With vdW-DF-C09, we obtain for K2MgGeO4 in I-4, No. 82 a harmonic mean of the directional hole effective masses of 3.817 m0.